DFT results

compound & case & method & remark & length of the shortest oxygen–titanium bond [Å] & largest bonded O–Ti distance [Å] & bond length between surface O and adsorbate Hf [Å] \\
\hline
bare rutile TiO2(110) & surface O atom (bonded to 2 Ti, and to Hf of the adsorbate; level with the adsorbate-free surface's top heavy atom; one of 2 alike) beside reacted Hf(NMe2)4 (split into C6H18HfN3 (on O and Ti) and C2H6N (on Ti)), coverage 0.87 per nm² & r²SCAN+rVV10 & other products may be lower & 1.96 & 2.02 & 2.11 \\